Simulation summary

bare (0001) face of ruthenium, tricarbonyl(trimethylenemethane)ruthenium adsorbed on a full inhibitor layer of hexanethiol (bound by HexSH → C6H13S* + ½ H2; 5.7 per nm²), less one molecule per cell,, 1.57 nm² supercell, gas pressure 10 Pa; transition-state theory on rev-vdW-DF2//r²SCAN+rVV10 (remark: not checked against measurements; with estimated vibrations); log10(equilibrium coverage) of the molecularly adsorbed species at 250 °C, as a fraction of sites and with reactions neglected: -9.6
bare W(110), MoCl5 adsorbed on a full inhibitor layer of 2,2,6,6-tetramethyl-3,5-heptanedione (enol) (bound by Hthd → C11H19O2* + ½ H2; 1.3 per nm²), 1.48 nm² cell, gas at 10 Pa; transition-state theory on optB88-vdW//r²SCAN+rVV10 (remark: not checked against measurements; with estimated vibrations); log10(equilibrium coverage) of the molecularly adsorbed species at 400 °C, as a fraction of sites and with reactions neglected: 0.0
non-crystalline SiO2 with 4.1 surface OH groups per square nanometer, tricarbonyl(trimethylenemethane)ruthenium adsorbed on a full inhibitor layer of (dimethylamino)trimethylsilane (bound by SiMe3(NMe2) + H* → SiC3H9* + C2H7N; 2.8 per nm²), less one molecule per cell,, 1.45 nm² supercell, gas pressure 10 Pa; transition-state theory on r²SCAN+rVV10 (remark: not checked against measurements; one patch of a glass that a learned potential made; the slab has a lower form; with estimated vibrations); log10(equilibrium coverage) of the molecularly adsorbed species at 250 °C, as a fraction of sites and with reactions neglected: -8.1
bare (110) face of molybdenum, MoCl5 adsorbed on a full inhibitor layer of butanal (bound by butanal → C4H7O* + ½ H2; 5.9 per nm²), 1.54 nm² supercell, gas pressure 10 Pa; transition-state theory on optB88-vdW//r²SCAN+rVV10 (remark: not checked against measurements; each molecule is taken to wait as the bound ion; it binds more strongly between the inhibitors; the adsorbed precursor is ionized, so this holds only at about one per cell; with estimated vibrations); log10(equilibrium coverage) of the molecularly adsorbed species at 400 °C, as a fraction of sites and with reactions neglected: -2.1
clean TiN(100) surface, MoOF4 adsorbed on a full inhibitor layer of acetylacetone (enol) (bound by Hacac → C5H7O2* + ½ H2; 3.4 per nm²), 1.78 nm² supercell, gas pressure 10 Pa; transition-state theory on r²SCAN+rVV10 (remark: not checked against measurements; each molecule is taken to wait as the bound ion; its electronic state is in doubt; the adsorbed precursor is ionized, so this holds only at about one per cell; with estimated vibrations); log10(equilibrium coverage) of the molecularly adsorbed species at 400 °C, as a fraction of sites and with reactions neglected: 0.0
a-Si3N4 with 4.3 NH2/nm² and 4.3 NH/nm², H2O adsorbed on a full inhibitor layer of acetic acid (bound by AcOH + NH2* → C2H3O2* + NH3; 4.3 per nm²), 1.16 nm² supercell, gas pressure 10 Pa; transition-state theory on rev-vdW-DF2//r²SCAN+rVV10 (remark: r2SCAN+rVV10 missed its lab check on layers' densities and losses; one patch of a glass that a learned potential made; the slab has a lower form); log10(equilibrium coverage) of the molecularly adsorbed species at 250 °C, as a fraction of sites and with reactions neglected: -6.8
non-crystalline HfO2 with 6.7 surface OH groups per square nanometer, HfCl4 adsorbed on a full inhibitor layer of trimethoxy(propyl)silane (bound by Si(nPr)(OMe)3 + H* → SiC5H13O2* + CH4O; 2.5 per nm²), less one molecule per cell,, 1.19 nm² supercell, gas pressure 10 Pa; transition-state theory on HSE06-D3(BJ)//r²SCAN+rVV10 (remark: not checked against measurements; one patch of a glass that a learned potential made; with estimated vibrations); log10(equilibrium coverage) of the molecularly adsorbed species at 250 °C, as a fraction of sites and with reactions neglected: 0.0
bare (111) face of copper, RuO4 adsorbed on a full inhibitor layer of 1,2,4-triazole (bound by triazole → C2H2N3* + ½ H2; 5.4 per nm²), 1.48 nm² supercell, gas pressure 10 Pa; transition-state theory on optB88-vdW//r²SCAN+rVV10 (remark: not checked against measurements; it binds more strongly between the inhibitors; with estimated vibrations); log10(equilibrium coverage) of the molecularly adsorbed species at 250 °C, as a fraction of sites and with reactions neglected: -7.1